Calculated properties

- Mg<sub>2</sub>BaSi<sub>2</sub>O<sub>7</sub> (#15), [100] axis strained uniaxially by +1%: DFT-r2SCAN maximum first-shell bond length around magnesium 2.210 Å, mean transverse strain ε<sub>trans</sub> -0.201 %